At the hybrid DFT (HSE06) level, Sn₂CSi in R3m shows a heat of formation of 0.63 eV per atom.

According to PBEsol+DMFT, HfPdSi in Pnma has a largest persistent d-electron local moment in the paramagnet of 0.022 μ_B, a max. instantaneous d moment of 0.802 μ_B and a mass enhancement factor of 1.008.

At the DFT (r2SCAN) level, wurtzite BP in P63mc (-1.6% uniaxial strain along [11-20]) shows a mean ε_trans of 0.134 %.

According to MACE-MPA-0 (machine-learned potential), V₃C₂N in Immm has a bulk modulus K of 320 GPa.

According to evGW0@r2SCAN, Ba₃ZnN₂O in P4/mmm has a calculated bandgap of 1.22 eV.

According to DFT (PBEsol), Nb₂Ag in I4/mcm has a product of resistivity and electron mean free path along the c direction of 12.88 10⁻¹⁶ Ω m², a Poisson's ratio (Hill) of 0.379, a polycrystalline longitudinal elastic wave velocity vl of 5.064 km/s, an isotropic aggregate VS of 2.234 km/s and a Debye temperature from elastic wave velocities of 287.7 K.

At the PET-OMAD-S (machine-learned potential) level, ordered In₀.₇₅Al₀.₂₅P₀.₅As₀.₅ in Amm2 (uniaxial strain ∥ [001]: +1%) shows a V/N of 25.5 A^3/atom.

At the PET-OMAD-S (machine-learned potential) level, ordered Mg₀.₂Hg₀.₄Cd₀.₄S in Imm2 (using the MgHg₂Zn₂S₅ cell parameters) (remark: without LO-TO splitting) shows a highest optical phonon frequency at Γ of 417 cm^-1.

At the rigid-ion Morse (force field) level, MgSnO₃ in P2₁/m (uniaxial strain ∥ [010]: -2.4%) (remark: without LO-TO splitting) shows a highest optical phonon frequency at Γ of 786 cm^-1.

At the PET-OMat-S (machine-learned potential) level, Cs₂Mg₂SbBi in P4mm shows a heat of formation of -0.53 eV per atom.

At the PET-MAD-S 1.6 (machine-learned potential) level, BaZnGa₂Al in I-4m2 (remark: without LO-TO splitting) shows a highest optical phonon frequency at Γ of 256 cm^-1.

According to vdW-DF3-opt2, YTaN₂O in Pmc2₁ has an electron band mass of 0.60 mₑ.

According to DFT (r2SCAN), KH₂I in Pmmn has a hole eff. mass (directional harmonic avg.) of 1.472 mₑ.

According to PET-OMAD-S (machine-learned potential), ordered Cd₀.₆Mg₀.₄S₀.₂Te₀.₈ in Imm2 has a lowest ω_opt(Γ) (< 0 if imaginary) of 29.21 cm^-1, an orientation-averaged phonon thermal conductivity at 300 K of 3.781 W/m·K and a direction-averaged lattice contribution to the thermal conductivity at 300 K with every element isotopically pure of 3.839 W/m·K.

At the MACE-MPA-0 (machine-learned potential) level, AlSc3O6 in R3 shows a heat of formation of -3.51 eV per atom.

At the SevenNet-l3i5 (machine-learned potential) level, Cr2PdNi3P3 in Amm2 shows a bulk modulus K of 202 GPa.

According to DFT (PBEsol), Zr₈AgAuIn₂ in C2/m has a V/N of 20.8 A^3/atom.

At the r2SCAN+D3(BJ) level, C₂BiO₃ in C2/m (remark: doubtful) shows an electron band mass of 1.88 mₑ.

At the PET-OMat-S (machine-learned potential) level, Si₃P₄ in P6₃/m shows a lowest ω_opt(Γ) (< 0 if imaginary) of -113.5 cm^-1.

According to DFT (r2SCAN), Si4C3Ge in I-42m (+0.5% uniaxial strain along [110]) has a lowest ω_opt(Γ) (< 0 if imaginary) of 225.8 cm^-1.

At the DFT (PBEsol) level, Co₄Ga₃Ge in P4/mmm (uniaxial strain ∥ [110]: +1%) shows a net spin moment of 0.19 Bohr magnetons per atom.

According to DFT (PBEsol), HgMoO₄ in C2/c (uniaxial strain ∥ [100]: +0.8%) has a lowest ω_opt(Γ) (< 0 if imaginary) of 61.15 cm^-1, a mean high-frequency relative permittivity of 5.557 and a long-wavelength index of refraction (isotropic average) of 2.357.

At the HISS level, TiMoNbIr in F-43m (using the TiTaNbIr cell parameters) shows a calculated bandgap of 0.00 eV.

According to r2SCAN+rVV10, Ba2V3O9 in P21 has a net spin moment of 0.07 Bohr magnetons per atom.